{"formula": "the aqueous cleavage of the Si-O bond of Si(OH)F2-OH by F⁻", "case": "3 further explicit waters, etchant at 1 mol/L, associative path", "xc": "PBE0-D3(BJ)/SMD//B3LYP-D4", "remark": "this method missed its lab check; in ωB97M-V/SMD it lies below a neighboring minimum, so is no barrier from that side", "Gibbs energy ΔG at 25 °C of transition state 2 (2 hydrogen transfers) referenced to infinitely separated reactants [kJ mol⁻¹]": 57.0, "G_rel of the 3rd TS (Si–O bond scission with H transfer, T = 25 °C, zero at isolated reactants) [kJ mol⁻¹]": 61.2}
{"formula": "the aqueous cleavage of the Si-O bond of Si(OH)3-OAl(OH)2(H2O) (a cluster model of a silicate of Al) by water", "case": "3 further explicit waters, in pure water, associative path", "xc": "ωB97M-V/SMD//B3LYP-D4", "remark": "this method missed its lab check; includes the metal's uptake of water; the metal may hold too few waters; forms with a further bridge, which can be much lower, were left out", "Gibbs free energy of the second transition state (H transfer) relative to the separated reactants at 25 °C [kJ mol⁻¹]": 53.3}
{"formula": "the aqueous cleavage of the Ge-Si bond of Ge(SiH3)2(OH)-SiH3 (a cluster model of SiGe) by HF2⁻ with NH4⁺", "case": "3 further explicit waters, etchant at 1 mol/L, its parts already together, direct path with no adduct", "xc": "ωB97M-V/SMD//B3LYP-D4", "remark": "this method missed its lab check; in ωB97M-V/SMD it lies below a neighboring minimum, so is no barrier from that side", "Gibbs energy ΔG at 25 °C of transition state 2 (2 hydrogen transfers) referenced to infinitely separated reactants [kJ mol⁻¹]": 151.6}
{"formula": "aqueous-phase OH⁻ attack cleaving the B–O linkage of a B(OH)2-OSi(OH)3 cluster representing borosilicate glass", "case": "2 additional explicit water molecules, 1 M etchant, associative mechanism", "xc": "r²SCAN-D4/SMD//B3LYP-D4", "remark": "this method missed its lab check; in ωB97M-V/SMD it lies below a neighboring minimum, so is no barrier from that side", "Gibbs energy ΔG at 25 °C of transition state 2 (2 hydrogen transfers) referenced to infinitely separated reactants [kJ mol⁻¹]": -9.7}
{"formula": "Si–F bond-breaking reaction of Si(OH)3-F with water in the aqueous phase", "case": "associative route in pure H₂O, 4 explicit waters in addition to the reactants", "xc": "PBE0-D3(BJ)/SMD//B3LYP-D4", "remark": "this method missed its lab check; in ωB97M-V/SMD it lies below a neighboring minimum, so is no barrier from that side", "Gibbs free energy of the second transition state (H transfer) relative to the separated reactants at 25 °C [kJ mol⁻¹]": 35.9}
{"formula": "the aqueous cleavage of the Hf-O bond of Hf(OSiH3)2(OH)-OSiH3 (a cluster model of a silicate of Hf) by HF with H3O⁺", "case": "3 further explicit waters, etchant at 1 mol/L, its parts already together, a path on which the metal first binds the new group", "xc": "r²SCAN-D4/SMD//B3LYP-D4", "remark": "this method missed its lab check; in ωB97M-V/SMD it lies below a neighboring minimum, so is no barrier from that side; includes the metal's uptake of water; the metal may hold too few waters; forms with a further bridge, which can be much lower, were left out", "Gibbs free energy of the second transition state (H transfer) relative to the separated reactants at 25 °C [kJ mol⁻¹]": -87.1}
{"formula": "the aqueous oxidation of the Zn-S bond of Zn(OH)(H2O)2-SH (a cluster model of ZnS) by H2O2", "case": "3 further explicit waters, etchant at 1 mol/L, multistep oxidation", "xc": "ωB97M-V/C-PCM//B3LYP-D4", "remark": "this method missed its lab check; probably too high, as this functional overestimates saddles with a long O-O bond; includes the metal's uptake of water; the metal may hold too few waters", "Gibbs energy of the second transition state relative to the separated reactants (Zn-O forms, S-O forms, Zn-S breaks, O-O breaks and H transfer, 25 °C) [kJ/mol]": 112.8}
{"formula": "Si-O bond breaking by H2O in the water-solvated Si(OH)2F-OSiH3 cluster model of SiO2", "case": "associative route in pure H₂O, 6 explicit waters in addition to the reactants", "xc": "ωB97M-V/C-PCM//B3LYP-D4", "remark": "this method missed its lab check; in ωB97M-V/SMD it lies below a neighboring minimum, so is no barrier from that side", "Gibbs free energy of the second transition state (H transfer) relative to the separated reactants at 25 °C [kJ mol⁻¹]": 44.7, "ΔG‡ for H transfer via TS3 measured from the separated reactants at 25 °C [kJ mol⁻¹]": 49.1, "Gibbs free energy of the fourth transition state (Si-O bond cleavage) relative to the separated reactants at 25 °C [kJ mol⁻¹]": 48.0}
{"formula": "aqueous cleavage of the Si-O bond of Si(OSiH3)2(O⁻)-OSiH3 (a cluster model of SiO2 in an alkali) by F⁻", "case": "3 additional explicit water molecules, 1 M etchant, associative mechanism", "xc": "PBE0-D3(BJ)/SMD//B3LYP-D4", "remark": "this method missed its lab check; a structure keeps a stray imaginary mode; continuum solvation is poor at so high a charge", "ΔG of TS2 relative to the separated reactants (Si–O formation and Si–O cleavage, 25 °C) [kJ mol⁻¹]": 80.6}
{"formula": "aqueous cleavage of the Si-Ge bond of SiH-Ge at a corner of a ten-atom cage cut from silicon and capped with H, as on a (111) face, with Si elsewhere (a cluster model of SiGe) by water", "case": "associative route in pure H₂O, 3 explicit waters in addition to the reactants", "xc": "ωB97M-V/C-PCM//B3LYP-D4", "remark": "this method missed its lab check; no saddle was found, so a constrained structure stands in for it", "ΔG_TS2 relative to the free reactants (Si-Ge breaking, T = 25 °C) [kJ mol⁻¹]": 132.4}
{"formula": "oxidation of the Si-Si bond in the Si(OH)3-Si(SiH3)(GeH3)2 cluster (a model for SiGe) by CH3C(O)OOH in aqueous medium", "case": "3 additional explicit water molecules, 1 M etchant, stepwise oxidation", "xc": "ωB97M-V/C-PCM//B3LYP-D4", "remark": "this method missed its lab check; in ωB97M-V/SMD it lies below a neighboring minimum, so is no barrier from that side", "Gibbs free energy of the second transition state (H transfer) relative to the separated reactants at 25 °C [kJ mol⁻¹]": 57.4}
{"formula": "the aqueous cleavage of the Si-O bond of Si(C(CH3)3)(OH)2-OSiH3 (a cluster model of a low-k film or a silane's monolayer) by H3PO4", "case": "3 further explicit waters, etchant at 1 mol/L, associative path", "xc": "r²SCAN-D4/SMD//B3LYP-D4", "remark": "this method missed its lab check; in ωB97M-V/SMD it lies below a neighboring minimum, so is no barrier from that side", "Gibbs free energy of the second transition state (H transfer) relative to the separated reactants at 25 °C [kJ mol⁻¹]": 84.6, "ΔG‡ for H transfer via TS3 measured from the separated reactants at 25 °C [kJ mol⁻¹]": 86.0}
{"formula": "the aqueous cleavage of the Si-Sb bond of Si(OH)3-SbH2 (a cluster model of antimony-doped silicon) by OH⁻", "case": "3 further explicit waters, etchant at 1 mol/L, associative path", "xc": "ωB97M-V/C-PCM//B3LYP-D4", "remark": "this method missed its lab check; in ωB97M-V/SMD it lies below a neighboring minimum, so is no barrier from that side", "ΔG_TS2 relative to the free reactants (Si-Sb breaking, T = 25 °C) [kJ mol⁻¹]": -20.9}
{"formula": "reaction of H2O2 with Hf(OH)F2–OHf(OH)3 (model compound for HfO2) in water that cleaves the Hf–O linkage but not the reagent's O–O bond", "case": "microsolvated by 3 extra waters, 1 mol/L etchant, metal binds the entering ligand first", "xc": "LC-ωPBE-D3(BJ)/SMD//B3LYP-D4", "remark": "this method missed its lab check; in ωB97M-V/SMD it lies below a neighboring minimum, so is no barrier from that side; includes the metal's uptake of water; the metal may hold too few waters; forms with a further bridge, which can be much lower, were left out", "Gibbs free energy of the second transition state (H transfer) relative to the separated reactants at 25 °C [kJ mol⁻¹]": -113.1}
{"formula": "aqueous-phase Si–O bond scission by H3PO4 + H3O⁺ in the SiO2 model cluster Si(OSiH3)F2-OSiH3", "case": "associative reaction path, 1 M etchant as a preformed complex, 3 added explicit waters", "xc": "ωB97M-V/C-PCM//B3LYP-D4", "remark": "this method missed its lab check; in ωB97M-V/SMD it lies below a neighboring minimum, so is no barrier from that side", "Gibbs free energy of the second transition state (H transfer) relative to the separated reactants at 25 °C [kJ mol⁻¹]": 67.3}
{"formula": "the aqueous cleavage of the Si-Si bond of Si(OH)2-Si on an edge of a ten-atom cage cut from silicon and capped with H, as on a (100) face (a cluster model of silicon) by OH⁻ with N(CH3)4⁺", "case": "3 further explicit waters, etchant at 1 mol/L, its parts already together, associative path", "xc": "PBE0-D3(BJ)/SMD//B3LYP-D4", "remark": "this method missed its lab check; in ωB97M-V/SMD it lies below a neighboring minimum, so is no barrier from that side", "G(TS2) − G(separated reactants) for the Si–Si bond-breaking step at 25 °C [kJ mol⁻¹]": -4.2}